Simulation summary

As8Ga5InLi2Zn2 (Pmm2) by r2SCAN+rVV10 → formation energy -0.47 eV per atom
Li3HTe (Pm-3m) by r²SCAN → formation energy -0.88 eV per atom
CsGaTe2 (C2/c) by r2SCAN+rVV10 → formation energy -0.90 eV per atom
CdPtS3 (R-3) by r²SCAN → formation energy -0.48 eV per atom
Ge3N2O3 (Cmc21) by r²SCAN → formation energy -1.03 eV per atom
Al5LiS8 (Pmma) by r²SCAN → formation energy -1.31 eV per atom
HgMg2Pt (Fm-3m) by r²SCAN → formation energy -0.55 eV per atom
O6SnSrTi2 (I4mm) by r²SCAN → formation energy -2.95 eV per atom
CdOTi3 (Pm-3m) by r²SCAN → formation energy -1.16 eV per atom
BN3O7P4 (Cc) by r²SCAN → formation energy -1.75 eV per atom
SmTaO4 (P2/c) by r²SCAN → formation energy -3.54 eV per atom
BiGeSe3 (R3m) by r2SCAN+rVV10 → formation energy -0.24 eV per atom
As2Mo6ScSe6 (R-3) by r²SCAN → formation energy -0.59 eV per atom
ErHg (Pm-3m) by r²SCAN → formation energy -0.58 eV per atom
CrF6LiTl2 (P-3m1) by r²SCAN → formation energy -2.71 eV per atom
Na4NiPtO4 (Pmmm) by r²SCAN → formation energy -1.31 eV per atom
BaO12Pb8Rb6 (R3) by r²SCAN → formation energy -1.45 eV per atom
Zn2Ga9AlSiAs2Te11Se2 (P1) by r2SCAN+rVV10 → formation energy -0.43 eV per atom
GePa (C2/m) by r²SCAN → formation energy -0.46 eV per atom
O2SnSr (C2/c) by r²SCAN → formation energy -2.17 eV per atom
Co5Ge5Li3Ti3V2 (Imm2) by r2SCAN+rVV10 → formation energy -0.47 eV per atom
BiSb3 (R3m) by r²SCAN → formation energy 0.00 eV per atom
CuGd2O6Ti (P21/m) by r2SCAN+U → formation energy -3.10 eV per atom
CuNbO5Ti (P21) by HSE06 → formation energy -2.49 eV per atom
ScMo2C3 (P63/mmc) by r²SCAN → formation energy -0.35 eV per atom
B2LaRhRu (F222) by r²SCAN → formation energy -0.72 eV per atom
BrCl16I2LiRb4Sn8Te (P1) by HSEsol → formation energy -1.24 eV per atom
Na2NiO4Pb (C2/c) by r2SCAN+U → formation energy -1.44 eV per atom
BaW2ReN6 (Amm2) by r²SCAN → formation energy -0.43 eV per atom
AlLaO6Te (P312) by HSE06 → formation energy -2.45 eV per atom
SbSc5Te5 (C2/m) by r2SCAN+rVV10 → formation energy -1.37 eV per atom
PtSSi (P213) by r²SCAN → formation energy -0.80 eV per atom